First-principles data

According to r2SCAN+rVV10, Tl₂Na₂SiSe₄ (#15) has an average volume per atom of 27.3 Å3/atom.